Simulation summary

HSE06 on r2SCAN geometries run on amorphous InGaZnO4 cooled from the melt at 3 K/ps, O atom (bonded to 2 In and 1 Ga; 3.07 Å from the defect) at interstitial H (charge -1; as H on metal; nearest metals Ga at 1.7 Å, Zn at 1.9 Å, Ga at 2.4 Å, Ga at 2.6 Å and Ga at 3.2 Å) (remark: such values missed their lab check; a learned potential made the glass; usually not the lowest form at this charge) finished: ¹⁷O quadrupole coupling C_Q (eQV_zz/h) = 5.61 MHz